First-principles data

[DD-RSH-CAM] triclinic HgTeO3 (space group P-1): theoretical widest gap near the Fermi level = 4.709 eV, theoretical gap between filled and empty levels = 4.709 eV
[HSE] tetragonal CaMg5Sc4 (space group P4/mmm), neutral Mg vacancy (V_Mg) (site 2 of 3), vs. pure elements, 40 atoms/cell (remark: doubtful: it includes the strain energy of another functional's geometry): formation energy = 1.56 eV
[r²SCAN] orthorhombic Ag5CuSn2 (space group Fmm2), neutral Ag vacancy (V_Ag) (site 2 of 5), supercell of 32 atoms: density of states within about 0.4 eV of the Fermi level = 0.280 states/eV per atom
[r²SCAN] GeRhTe3, neutral Ge-on-Te antisite (Ge_Te) in a sheet, vs. pure elements, 30 atoms/cell: formation energy = 0.91 eV